Calculated properties

Calculations on PdAu3In3Sn3 [P3m1, #156] with r2SCAN yield a mean atomic volume of 22.9 Å^3/atom.